PET-OMat-S (machine-learned potential) run on Co₇Mn (I4/mmm, tetragonal) finished: formation energy = 0.07 eV per atom
DFT (PBEsol) run on VHf₅C₆ (C2/m, monoclinic) finished: density of states within about 0.4 eV of the Fermi level = 0.273 states/eV per atom
rev-vdW-DF2 run on Pt₃VSe₆Te₂ (P3m1, trigonal), [11-20] axis strained uniaxially by +2% finished: volume = 21.9 Å³ per atom
SCAN run on BaLi₂AsP (I4mm, tetragonal) finished: hole mass (harmonic mean over directions) = 0.436 m_e
DFT (PBEsol) run on Ni₃MgLi₂H₉ (P-3m1, trigonal), (0001) biaxial strain, ε = +3% finished: density of states within about 0.4 eV of the Fermi level = 0.140 states/eV per atom, energy relative to the unstrained cell = 6.352 meV/atom, mean in-plane stress, positive in tension = 5.065 GPa
r2SCAN0 run on Ba₂Zn₂PBiO (Cm, monoclinic) finished: calculated smallest direct gap = 1.650 eV
PBEsol+DMFT run on CrCs₂Br₆ (Fm-3m, cubic), uniaxially strained by +3% along [110], zero transverse strain finished: calculated band gap = 0.00 eV
hybrid DFT (HSE06) run on Au5Cu3 (I4mm), at 4 GPa finished: volume = 15.1 Å³ per atom
SevenNet-0 (machine-learned potential) run on TiTa₂Si₂C₅ (P3m1, trigonal), 10 GPa finished: volume = 11.8 Å³ per atom
r2SCANh run on ZrPbLa₂O₆ (R3, rhombohedral) finished: calculated band gap = 4.11 eV
DFT (r2SCAN) run on Al₅Ni₄Ru (P4/mmm, tetragonal) finished: density of states within about 0.2 eV of the Fermi level = 0.459 states/eV per atom
DFT (r2SCAN) run on AlCoCr (I4mm, tetragonal) finished: density = 6.628 g/cm³, mean distance to the nearest neighbour = 2.427 Å, lattice constant a = 2.647 Å, lattice constant c = 9.863 Å, mean distance from the Co site to its 13 nearest neighbours = 2.569 Å